When BiLaBaCl8 (C2, no. 5) is calculated with PBEsol0, the computed minimum vertical band gap is 5.050 eV.